Computed values

gaseous SnClBr, name: bromochlorotin / binary-encounter-Bethe (BEB) theory on G0W0 levels//ωB97X-D3(BJ) (remark: this method missed its lab check) / peak total electron-impact ionisation cross-section: 12.3 Å²
clean (100) facet of the cubic polymorph of TaN (distorted structure), Cl atom (bonded to W) of intact adsorbed WCl5, adsorbate coverage of 0.65 per nm² / r²SCAN+rVV10 (remark: the thin slab distorts; the surface is metastable, as it has a lower form) / d(Cl–W): 2.40 Å / z − z(top heavy atom of the adsorbate-free surface): 3.9 Å
amorphous mixed oxide of indium, gallium and zinc in the atomic proportions 1:4:1, O atom (bonded to 2 In and 1 Ga; 3.89 Å from the defect) at an O vacancy holding one H (charge -1; as H on metal; the missing O was bonded to 1 In, 2 Ga and 1 Zn; nearest metals Zn at 2.1 Å, In at 2.2 Å, Ga at 2.2 Å, Ga at 2.8 Å and Zn at 3.1 Å) / LAK on r²SCAN geometries (remark: such values missed their lab check; a learned potential made the glass; it may ionize in a larger cell; metals trap two of the electrons, and in HSE06 such forms are almost never as stable as charge +1) / C_Q(¹⁷O): 4.58 MHz
a-In-Zn-O (cation ratio In:Zn = 1:3), Zn atom (bonded to 4 O; 2.64 Å from the defect) at an O vacancy holding one H (charge +1; as H on metal; the missing O was bonded to 1 In and 3 Zn; nearest metals Zn at 1.8 Å, In at 2.1 Å, Zn at 2.5 Å, Zn at 2.6 Å and Zn at 2.9 Å) / DFT (r2SCAN) (remark: not checked against measurements; a learned potential made the glass; without the cell's charged background, about 0.2 eV higher per unit of positive charge; with the core hole its sign may differ) / initial-state chemical shift of the Zn 1s binding energy from its mean in the defect-free film: 0.48 eV / initial-state chemical shift of the Zn 1s XPS binding energy from the same atom's defect-free value: 0.51 eV
the aqueous conversion of [MoO(C3H2O4)(OH)(H2O)2] (distorted octahedral, doublet, ligand bound by 2 carboxyl O) to [MoO(C3H3O4)(OH)2(H2O)2] (octahedral, doublet, ligand bound by 1 carboxyl O, protonated at carboxyl O), balanced by liquid water; ligand, in any protonation state: malonate / LC-ωPBE-D3(BJ)/SMD//B3LYP-D4 with no outer waters (remark: not checked against measurements) / ΔG⦵ at 25 °C: 14.0 kJ/mol
amorphous Ga-Zn oxide (Ga:Zn = 1:1), Ga atom (bonded to 4 O at 1.83 to 1.92 Å), defect-free, quenched sample 4 / LAK on r²SCAN geometries (remark: such values missed their lab check; a learned potential made the glass) / ⁷¹Ga QCC (C_Q): 13.3 MHz
wurtzite aluminium nitride, scandium-on-aluminum substitution complexed with a titanium-on-aluminum substitution, charge 0, spin 1/2, about Cs symmetry, nucleus: Al with 4 N at 1.88 to 1.91 Å, 3.02 Å from the atom with the most spin / hybrid DFT (HSE06) (remark: the sign means little, as η is near 1) / quadrupole coupling constant C$_{Q}$(²⁷Al): -2.15 MHz / asymmetry parameter η: 0.93
TiC [Fm-3m], dissolved Sb, rich limits set by the pure elements or spontaneous vacancies, ignoring other compounds / optB86b-vdW on r²SCAN geometries (remark: the same calculation in r2SCAN missed its lab check) / equilibrium activation energy for diffusion by the C vacancy mechanism, relative to its most stable site (Ti-rich limit): 2.80 eV / equilibrium activation energy Q for diffusion via C vacancies in the C-rich limit, measured from its lowest-energy site: 4.91 eV
the reaction SiHCl3* → SiCl3* + H* on Ni/Si-terminated NiSi(111) precovered with 1.3 iPr-amd per nm², 1.54 nm² cell, iPr-amd: N,N'-diisopropylacetamidinate / harmonic transition-state theory on rev-vdW-DF2 (remark: this method missed its lab check on clean surfaces' barriers; the layer rearranges into a higher form than its reference, and a lower one may exist; may be too fast, as any rise to the separated fragments isn't counted) / log₁₀ of the forward rate constant k$_{f}$ (s⁻¹) at 200 °C: 6.6 / log₁₀ of the forward rate constant k$_{f}$ (s⁻¹) at 300 °C: 7.5 / log₁₀ of the forward rate constant k$_{f}$ (s⁻¹) at 400 °C: 8.2 / log10 of the reactive uptake coefficient at 300 °C, excluding site blocking by the layer: -4.7
monoclinic zirconium(IV) oxide, cobalt-on-zirconium substitution, charge +2, spin 5/2, about C1 symmetry, nucleus: Co with 6 O at 1.73 to 2.18 Å, part of the defect and with the most spin / DD-PBE0 on HSE06 geometries (remark: transition-metal guests' couplings missed their lab check; a lower, rearranged state exists; the ground state is unsure; the orbital term is left out, and may be large) / A$_{iso}$(⁵⁹Co): -52.4 MHz / axial part (A$_{∥}$ − A$_{iso}$)/2 of the ⁵⁹Co hyperfine coupling: -24.8 MHz
cubic gallium monophosphide (GaP) [F-43m], As substituting for Ga at the Ga core of a 90° Shockley partial, Burgers vector 1/6⟨112⟩, line along ⟨110⟩, glide plane (111), core structure: glide set, with the double-period reconstruction, one defect per 15.4 Å of line / DFT (r2SCAN) / d$_{min}$(As–X) in bulk, X = any neighboring atom, charge state +1: 2.44 Å / Löwdin charge of As in the bulk, charge state +1: 0.32 e / Hirshfeld μ(As), bulk site, charge state +1: 0.10 Bohr magnetons
interstitial H in amorphous In-W oxide (In:W = 14:1), 156-atom sample no. 4 / DFT (r2SCAN) (remark: a learned potential made the glass; not checked against measurements; the RPA puts such levels lower in energy; the trap may ionise in a larger cell) / defect level +1/-1 below E$_{C}$ (positive = below the CBM), with each charge state at its minimum-energy site: -0.82 eV
a-Ga-Zn-O (cation ratio Ga:Zn = 2:1), Ga atom (bonded to 4 O; 3.06 Å from the defect) at interstitial H (charge -1; as H on metal; nearest metals Ga at 1.7 Å, Ga at 1.8 Å, Zn at 2.7 Å, Zn at 3.0 Å and Ga at 3.1 Å) / HSE06 on r²SCAN geometries (remark: such values missed their lab check; a learned potential made the glass; usually not the lowest form at this charge) / ⁷¹Ga QCC (C_Q): 6.9 MHz
baddeleyite-type hafnium(IV) oxide, interstitial tungsten, μ$_{tot}$(q = +3) = 1 μB, μ$_{tot}$(q = +2) = 0 μB / HISS (remark: such values missed their lab check) / classical (Franck-Condon) emission energy for radiative electron capture at charge +3: 1.83 eV / E$_{opt}$ (vertical), electron photoionization to the conduction band from charge +2: 3.67 eV
the reaction CCHCH2CHCCHCO* → CHCCHCH2CHC* + CO* on Pt(111) / optB88-vdW//rev-vdW-DF2 (remark: not checked against measurements) / ΔE$_{r}$ (each adsorbed species calculated separately): -0.25 eV
amorphous mixed oxide of indium, gallium and zinc in the atomic proportions 1:1:2, O atom (bonded to 2 Ga and 1 Zn; 3.30 Å from the defect) at an O vacancy (charge +2; the missing O was bonded to 2 In and 1 Ga; nearest metals In at 2.3 Å, In at 2.3 Å, Ga at 3.2 Å, Ga at 3.3 Å and Ga at 3.3 Å) / LAK on r²SCAN geometries (remark: such values missed their lab check; a learned potential made the glass; includes a lasting rearrangement of the glass) / C_Q(¹⁷O): 5.25 MHz
3C-SiC [F-43m], vanadium (V, which isn't a vacancy) on Si's site, 3C polytype, charge -1, spin 1, about Td symmetry, nucleus: C with 3 Si at 1.85 Å and 1 V at 2.02 Å, 2.02 Å from the atom with the most spin, mean of 4 alike / DD-PBE0 on HSE06 geometries / ¹³C Fermi contact term a: -12.9 MHz / ¹³C anisotropic hyperfine parameter b (A∥ = a + 2b): 0.50 MHz / net spin within the atom's Voronoi cell: 0.002 electrons
BN [F-43m], Mg on B's site next to interstitial H, charge 0, atom: Mg with 4 N at 1.82 to 1.84 Å, part of the defect / HSE06 ΔSCF on r²SCAN geometries (remark: such values missed their lab check, which had only other elements; the frozen core may make Mg's shifts 10 to 20% too large) / Mg 2p core-level shift with respect to Mg_B in the -1 charge state: 1.46 eV
substitutional C on an O site with added H near the amorphous Al$_{2}$O$_{3}$/amorphous InGaZnO$_{4}$ interface, within non-crystalline InGaZnO$_{4}$, 3.5 Å from interface no. 2 / hybrid DFT (HSE06) (remark: one site in one model; this method missed its lab check) / 115In isotropic hyperfine interaction at the main spin-bearing atom, charge state +4: 3100.6 MHz
amorphous In-Zn oxide (In:Zn = 1:2), O atom (neighbours Zn at 1.97 Å (which has 5 O), Zn at 2.03 Å (4 O), Zn at 2.04 Å (4 O), Zn at 2.06 Å (4 O), Zn at 2.50 Å (5 O); 2.85 Å from the defect) at an O vacancy holding one H (charge -1; as H on metal; the missing O was bonded to 4 Zn; nearest metals Zn at 1.7 Å, Zn at 1.8 Å, Zn at 2.3 Å, Zn at 3.2 Å and Zn at 3.4 Å) / HSE06 on r²SCAN geometries (remark: such values missed their lab check; a learned potential made the glass; it may ionize in a larger cell; metals trap two of the electrons, and in HSE06 such forms are almost never as stable as charge +1; includes a lasting rearrangement of the glass) / C_Q(¹⁷O): -2.32 MHz / electric field gradient asymmetry parameter: 0.26
a-In-Ga-O (cation ratio In:Ga = 2:1), O atom (neighbours In at 2.12 Å (which has 6 O), In at 2.16 Å (5 O), In at 2.20 Å (7 O), In at 2.27 Å (6 O)), melt-quench model no. 2, without defects, 1 eV smearing, energy calibration from the experimental ZnO peak position / r²SCAN with half a core hole (remark: not checked against measurements; a learned potential made the glass) / absolute height of the 1st of 3 peaks in the oxygen K-edge absorption spectrum: 1.12 Mb / σ$_{abs}$ at O K-edge peak 2 of 3: 0.91 Mb / photoabsorption cross-section σ at the 3rd of 3 O K-edge peaks: 0.48 Mb
F-43m CdTe host with lithium incorporated at 1.56% of the cadmium lattice positions (2.3×10²⁰ cm⁻³), periodic dopant array, charge state q = 0, cell fixed to the undoped r2SCAN+rVV10 lattice, no SOC / TASK on r²SCAN geometries (remark: not checked against measurements) / p/N$_{A}$: 1
(-111) face of β-ZrF$_{4}$, ligand transfer F* + Al(CH3)3 → CH3* + AlF(CH3)2, which hands CH3 to a top Zr atom (originally bonded to 6 F), 1.80 nm² supercell / r²SCAN+rVV10 / change in zero-point energy from the adsorbed state to the transition state: 0.00 eV / ZPE correction to the transition-state energy (vs. separated reactants): 0.05 eV / zero-point correction to the adsorption energy before reaction: 0.11 eV / ZPE correction to the reaction energy (separated reactants → separated products): -0.02 eV
gas-phase reaction Ir(C$_{2}$H$_{4}$)(acac) + CH$_{3}$OH → IrH(C$_{2}$H$_{4}$)(CH$_{3}$O)(acac), acac: acetylacetonate / ωB97X-D3(BJ) / Hirshfeld partial charge on Ir in the reaction product: 0.32 e